DFT results

Within RPBE-D3//r²SCAN+rVV10, H2S adsorbed on bare α-MoO3(010) (coverage 0.77 per nm², intact) (remark: not checked against measurements) is found to have an adsorption energy (negative if bound) of -0.19 eV.
Within harmonic transition-state theory on RPBE//rev-vdW-DF2, the reaction Si3H8* → SiH3SiH2* + SiH3* on Ni/Si-terminated NiSi(010) (axes b < a < c) (remark: an adsorbate has partly split; a pose with a barely broken bond is lower) is found to have a log10 of the backward rate constant in s⁻¹ (300 °C, per site at unit coverages) of 0.8.
Within r²SCAN+rVV10, magnesium- and titanium-codoped wurtzite GaN, with 4.17% and 4.17% of cation sites occupied, respectively (fully relaxed, single Ga₄₄Mg₂Ti₂N₄₈ SQS) (remark: not checked against measurements) is found to have a static permittivity perpendicular to c (at fixed strain) of 9.84 and a static permittivity along c (at fixed strain) of 11.02.
An O atom (bonded to 2 In and 1 Zn; 2.74 Å from the defect) at interstitial H (charge -1; as H on metal; nearest metals Zn at 1.7 Å, In at 1.8 Å, Zn at 2.7 Å, Zn at 2.8 Å and Zn at 2.8 Å) in In-Zn-O in the amorphous phase (In:Zn at. ratio 1:1) was studied in LAK on r²SCAN geometries (remark: such values missed their lab check; a learned potential made the glass; usually not the lowest form at this charge), where its quadrupole coupling C_Q of ¹⁷O equals 3.87 MHz.
A C atom (bonded to 3 H and Al, and to Si of the surface) of intact adsorbed AlHMe2 on bare (100)-oriented silicon surface with asymmetric dimers in a primitive (2×2) pattern (0.85 nm⁻² coverage) was studied in PBEsol ΔSCF on r²SCAN+rVV10 geometries (remark: not checked against measurements; at best metastable, as a reacted form is lower), where its core-level C 1s binding-energy shift (relative to C bonded to 3 H and Al in gaseous AlHMe2) equals 0.45 eV.
Within r²SCAN+rVV10, the reaction O-H* + O-AlMe2* → (O)2AlMe* + CH4 (later ligand exchange; following O-H* + AlMe3 → O-AlMe2* + CH4; the grafted Al is bonded to one O and one OH of the surface) on hydroxylated (0001) surface of α-Al₂O₃ with a bridging OH density of 15.3 nm⁻² (periodic surface cell, 1.37 nm²) is found to have a length of the new Al-O bond in the product of 1.75 Å.
Within ωB97M-V/C-PCM//B3LYP-D4 with no outer waters and a literature proton hydration energy, [Cr(H₂PO₄)(H₂O)₅]2+ = [Cr(HPO₄)(H₂O)₅]+ + H+ (aqueous) (ligand, in any protonation state: phosphate) (remark: the same calculation in ωB97M-V/SMD missed its lab check) is found to have a pKa at 25 °C of -5.2.
Within r²SCAN+rVV10, a single Ir adatom on TiN(111), with a full layer of O in the places of the next N, and H on one O in three (unreacted with the surface) (remark: this method missed its lab check; rests on an intact structure that is metastable against reacting with the surface; an idealized termination) is found to have a binding energy against the free atom (positive if bound) of 1.37 eV.
MoCl5 adsorbed on a full inhibitor layer of CF3COOH (bound by CF3COOH → C2OF3* + O* + ½ H2; 3.4 per nm²), less one molecule per cell, on clean W(110) (simulation cell cross-section 1.48 nm²) was studied in transition-state theory on rev-vdW-DF2//r²SCAN+rVV10 (remark: not checked against measurements; with estimated vibrations), where its Arrhenius activation energy of molecular desorption (400 °C) equals 1.97 eV, its log10 of the rate constant of molecular desorption in s⁻¹ (250 °C) equals -0.4, its log10 of the rate constant of molecular desorption in s⁻¹ (400 °C) equals 3.9 and its log10 of the rate constant of molecular desorption in s⁻¹ (550 °C) equals 6.6.
Within PBEsol on r²SCAN geometries, nickel at the silicon position in tungsten silicide (space group I4/mmm) (remark: not checked against measurements; may not be converged with the cell's size) is found to have a solution energy (against bulk Ni and bulk Si) of 1.22 eV.
anatase TiO2 with 2 Al for Ti and 1 O vacancy in 8 formula units (lowest arrangement found, (001) film at +2% biaxial strain, space group P-1, the ideal anatase cell's axes a ≤ b) was studied in PBEsol (remark: not checked against measurements), where its lattice constant a equals 3.496 Å, its lattice constant b equals 3.719 Å, its lattice constant c equals 10.144 Å, its volume per formula unit equals 32.46 Å³ and its largest deviation of a cell angle from 90° equals 9.8 degrees.
the interstitial O₂ molecule in InGaZnO₄ (amorphous) (adjacent to a void, where the 0 charge state is a spin-triplet O₂ molecule with one O coordinated to In at 2.63 Å and the other to no cation) was studied in HISS (remark: a learned potential made the glass; not checked against measurements, and a related check on crystals missed; one site in one model), where its effective correlation energy U equals -0.19 eV.